Computed values

crystal	space group	theory	result
Bi1 I4 Li1	P2/m	r²SCAN+rVV10	C44 6.6 GPa; C55 4.1 GPa; C66 10.6 GPa; C15 1.2 GPa; C25 -1.3 GPa; C35 -0.7 GPa
Nb5B2P	I4/mcm	DFT-r2SCAN	C11 478 GPa; C12 116 GPa; C13 135 GPa; C33 428 GPa; C44 179 GPa; C66 149 GPa